First-principles data

hexagonal LuFe$_{6}$Ge$_{6}$ (No. 191) | r2SCAN | electrons per atom (filled shells, Ge 4s) 1.4 | band centre from the Fermi level (filled shells, Ge 4s) -9.41 eV | electrons per atom (filled shells, Ge 4p) 3.0 | band centre from the Fermi level (filled shells, Ge 4p) -4.16 eV
rhombohedral Ba$_{3}$Lu$_{4}$O$_{9}$ (No. 155) | r2SCAN | electrons per atom (filled shells, O 2p) 5.1 | band centre from the valence band top (filled shells, O 2p) -1.75 eV
tetragonal BaCu$_{4}$TiO(PO$_{4}$)$_{4}$ (No. 90) | r²SCAN+U | electrons per atom (filled shells, Ba 5p) 6.0 | band centre from the valence band top (filled shells, Ba 5p) -10.09 eV | electrons per atom (filled shells, Cu 3d) 9.2 | band centre from the valence band top (filled shells, Cu 3d) -3.17 eV | electrons per atom (filled shells, Ti 3d) 2.0 | band centre from the valence band top (filled shells, Ti 3d) -2.96 eV
monoclinic Ag$_{2}$SiTe$_{3}$ (No. 14) | r²SCAN+rVV10 | electrons per atom (filled shells, Ag 4d) 9.9 | band centre from the valence band top (filled shells, Ag 4d) -4.11 eV | electrons per atom (filled shells, Si 3p) 2.5 | electrons per atom (filled shells, Te 5s) 1.8 | band centre from the valence band top (filled shells, Te 5s) -11.22 eV | electrons per atom (filled shells, Te 5p) 4.4
rhombohedral KAc$_{2}$Cl$_{7}$ (No. 166) | r²SCAN+rVV10 | electrons per atom (filled shells, K 3p) 6.0 | band centre from the valence band top (filled shells, K 3p) -10.68 eV | electrons per atom (filled shells, Ac 6d) 1.5 | electrons per atom (filled shells, Ac 5f) 0.4 | band centre from the valence band top (filled shells, Ac 5f) -1.20 eV | electrons per atom (filled shells, Cl 3p) 5.4
rhombohedral K$_{3}$Bi$_{3}$MnSe$_{8}$ (No. 166) | r²SCAN+rVV10 | electrons per atom (filled shells, K 3p) 6.0 | band centre from the valence band top (filled shells, K 3p) -13.62 eV | electrons per atom (filled shells, Bi 6s) 2.0 | band centre from the valence band top (filled shells, Bi 6s) -9.97 eV | electrons per atom (filled shells, Bi 6p) 2.3 | electrons per atom (filled shells, Mn 3d) 5.3
monoclinic NiCu$_{2}$Zn (No. 12) | r2SCAN | electrons per atom (filled shells, Ni 3d) 9.0 | band centre from the Fermi level (filled shells, Ni 3d) -1.57 eV | electrons per atom (filled shells, Cu 3d) 9.8 | band centre from the Fermi level (filled shells, Cu 3d) -3.16 eV | electrons per atom (filled shells, Zn 3d) 10 | band centre from the Fermi level (filled shells, Zn 3d) -7.62 eV
Sr2Cu3AuSn4 (P-4m2) | r2SCAN | electrons per atom (filled shells, Cu 3d) 9.8 | band centre from the Fermi level (filled shells, Cu 3d) -3.16 eV | electrons per atom (filled shells, Au 5d) 9.7 | band centre from the Fermi level (filled shells, Au 5d) -5.05 eV | electrons per atom (filled shells, Sn 5s) 1.6 | band centre from the Fermi level (filled shells, Sn 5s) -7.40 eV
Ra2MnGe2O7 (P-421m) | r²SCAN+U | electrons per atom (filled shells, Mn 3d) 5.2 | band centre from the valence band top (filled shells, Mn 3d) -2.07 eV | electrons per atom (filled shells, Ge 4s) 0.5 | band centre from the valence band top (filled shells, Ge 4s) -7.67 eV | electrons per atom (filled shells, Ge 4p) 1.0 | band centre from the valence band top (filled shells, Ge 4p) -4.67 eV
Pd2AuGa2 (P4/mbm) | r2SCAN | electrons per atom (filled shells, Ga 4p) 2.2 | band centre from the Fermi level (filled shells, Ga 4p) -3.99 eV
CaFeRhAs2 (I-4m2) | r2SCAN | electrons per atom (filled shells, As 4p) 3.9 | band centre from the Fermi level (filled shells, As 4p) -4.38 eV
tetragonal Sr$_{2}$Pd$_{3}$ZnSb$_{4}$ (No. 115) | r2SCAN | electrons per atom (filled shells, Pd 4d) 9.4 | band centre from the Fermi level (filled shells, Pd 4d) -3.32 eV | electrons per atom (filled shells, Zn 3d) 10 | band centre from the Fermi level (filled shells, Zn 3d) -7.84 eV | electrons per atom (filled shells, Sb 5s) 1.7 | band centre from the Fermi level (filled shells, Sb 5s) -9.70 eV
NiAuAs4 (P21/c) | r2SCAN | electrons per atom (filled shells, As 4p) 3.4 | band centre from the Fermi level (filled shells, As 4p) -3.86 eV
C12H9BrO (Cc) | r²SCAN+rVV10 | electrons per atom (filled shells, Br 4p) 5.0 | band centre from the valence band top (filled shells, Br 4p) -2.44 eV
BaMg6Ag2 (P4/mmm) | r2SCAN | electrons per atom (filled shells, Ba 5p) 6.0 | band centre from the Fermi level (filled shells, Ba 5p) -13.82 eV | electrons per atom (filled shells, Ag 4d) 9.9 | band centre from the Fermi level (filled shells, Ag 4d) -5.05 eV
K2HgZn2H6 (P-1) | r2SCAN | electrons per atom (filled shells, K 3p) 6.0 | band centre from the valence band top (filled shells, K 3p) -12.82 eV | electrons per atom (filled shells, Hg 5d) 10 | band centre from the valence band top (filled shells, Hg 5d) -5.03 eV | electrons per atom (filled shells, Zn 3d) 10 | band centre from the valence band top (filled shells, Zn 3d) -5.38 eV
monoclinic Ba$_{3}$CoMn$_{2}$O$_{9}$ (No. 12) | r²SCAN+U | electrons per atom (filled shells, Ba 5p) 5.9 | band centre from the valence band top (filled shells, Ba 5p) -10.49 eV | electrons per atom (filled shells, Co 3d) 6.9 | band centre from the valence band top (filled shells, Co 3d) -3.53 eV | electrons per atom (filled shells, Mn 3d) 4.8 | band centre from the valence band top (filled shells, Mn 3d) -3.79 eV
TiTeSe (C2/m) | r²SCAN+rVV10 | electrons per atom (filled shells, Se 4p) 4.5 | band centre from the Fermi level (filled shells, Se 4p) -3.37 eV
tetragonal YPd$_{15}$Sn$_{4}$ (No. 123) | r2SCAN | electrons per atom (filled shells, Y 4d) 2.0 | band centre from the Fermi level (filled shells, Y 4d) -2.77 eV | electrons per atom (filled shells, Pd 4d) 9.4 | band centre from the Fermi level (filled shells, Pd 4d) -2.75 eV | electrons per atom (filled shells, Sn 5s) 1.4 | band centre from the Fermi level (filled shells, Sn 5s) -7.56 eV
triclinic C$_{13}$H$_{11}$ClN$_{2}$O$_{2}$ (No. 2) | r²SCAN+rVV10 | electrons per atom (filled shells, C 2p) 2.8 | band centre from the valence band top (filled shells, C 2p) -5.04 eV | electrons per atom (filled shells, H 1s) 0.7 | band centre from the valence band top (filled shells, H 1s) -6.08 eV | electrons per atom (filled shells, O 2p) 4.3 | band centre from the valence band top (filled shells, O 2p) -4.07 eV
Tl4ICl3 (Cmmm) | r²SCAN+rVV10 | electrons per atom (filled shells, Tl 6s) 1.9 | band centre from the valence band top (filled shells, Tl 6s) -3.96 eV | electrons per atom (filled shells, Tl 6p) 0.8 | electrons per atom (filled shells, I 5p) 5.2 | band centre from the valence band top (filled shells, I 5p) -1.78 eV | electrons per atom (filled shells, Cl 3p) 5.4
tetragonal Ta$_{2}$MoZn (No. 123) | r2SCAN | electrons per atom (filled shells, Ta 5d) 4.1 | band centre from the Fermi level (filled shells, Ta 5d) -2.35 eV | electrons per atom (filled shells, Mo 4d) 5.4 | band centre from the Fermi level (filled shells, Mo 4d) -2.41 eV | electrons per atom (filled shells, Zn 3d) 9.9 | band centre from the Fermi level (filled shells, Zn 3d) -7.44 eV
orthorhombic Ca$_{4}$PtGa$_{3}$ (No. 25) | r2SCAN | electrons per atom (filled shells, Pt 5d) 9.3 | band centre from the Fermi level (filled shells, Pt 5d) -3.32 eV | electrons per atom (filled shells, Ga 4s) 1.4 | band centre from the Fermi level (filled shells, Ga 4s) -6.10 eV | electrons per atom (filled shells, Ga 4p) 2.9 | band centre from the Fermi level (filled shells, Ga 4p) -1.82 eV
monoclinic La$_{4}$GaTeSe$_{2}$ (No. 10) | r²SCAN+rVV10 | electrons per atom (filled shells, Ga 4p) 2.2 | band centre from the Fermi level (filled shells, Ga 4p) -0.82 eV | electrons per atom (filled shells, Te 5s) 1.5 | band centre from the Fermi level (filled shells, Te 5s) -11.99 eV | electrons per atom (filled shells, Te 5p) 4.3 | band centre from the Fermi level (filled shells, Te 5p) -3.71 eV
trigonal GaSiSe$_{3}$ (No. 162) | r²SCAN+rVV10 | electrons per atom (filled shells, Ga 4s) 1.1 | band centre from the valence band top (filled shells, Ga 4s) -6.41 eV | electrons per atom (filled shells, Ga 4p) 1.7 | electrons per atom (filled shells, Si 3p) 2.4 | electrons per atom (filled shells, Se 4p) 4.4 | band centre from the valence band top (filled shells, Se 4p) -2.54 eV
orthorhombic RhPdZnIn (No. 47) | r2SCAN | electrons per atom (filled shells, In 5s) 1.1 | band centre from the Fermi level (filled shells, In 5s) -6.85 eV | electrons per atom (filled shells, In 5p) 2.3 | band centre from the Fermi level (filled shells, In 5p) -4.11 eV
cubic HfNbMnCo (No. 216) | r2SCAN | electrons per atom (filled shells, Co 3d) 7.7 | band centre from the Fermi level (filled shells, Co 3d) -2.41 eV
Mg2AuZn6 (C2/m) | r2SCAN | electrons per atom (filled shells, Au 5d) 9.8 | band centre from the Fermi level (filled shells, Au 5d) -5.36 eV | electrons per atom (filled shells, Zn 3d) 10 | band centre from the Fermi level (filled shells, Zn 3d) -7.82 eV
ZrOF2 (Pca21) | r²SCAN+rVV10 | electrons per atom (filled shells, Zr 4d) 1.6 | band centre from the valence band top (filled shells, Zr 4d) -3.98 eV | electrons per atom (filled shells, O 2p) 4.9 | band centre from the valence band top (filled shells, O 2p) -2.02 eV | electrons per atom (filled shells, F 2p) 5.5 | band centre from the valence band top (filled shells, F 2p) -3.64 eV
tetragonal La$_{2}$NiPd$_{3}$Al$_{4}$ (No. 115) | r2SCAN | electrons per atom (filled shells, La 5d) 2.1 | band centre from the Fermi level (filled shells, La 5d) -2.38 eV | electrons per atom (filled shells, La 4f) 0.2 | band centre from the Fermi level (filled shells, La 4f) -1.89 eV | electrons per atom (filled shells, Ni 3d) 8.9 | band centre from the Fermi level (filled shells, Ni 3d) -1.78 eV
inverse perovskite Sm$_{3}$InN | r2SCAN | electrons per atom (filled shells, Sm 5d) 1.9 | band centre from the Fermi level (filled shells, Sm 5d) -2.07 eV | electrons per atom (filled shells, In 5s) 1.2 | band centre from the Fermi level (filled shells, In 5s) -5.63 eV | electrons per atom (filled shells, In 5p) 2.5 | band centre from the Fermi level (filled shells, In 5p) -1.55 eV
monoclinic Sr$_{2}$SnIrO$_{6}$ (No. 14) | r2SCAN | electrons per atom (filled shells, Sn 5s) 0.6 | band centre from the valence band top (filled shells, Sn 5s) -8.35 eV | electrons per atom (filled shells, Sn 5p) 0.9 | band centre from the valence band top (filled shells, Sn 5p) -5.68 eV | electrons per atom (filled shells, Ir 5d) 6.7 | band centre from the valence band top (filled shells, Ir 5d) -3.36 eV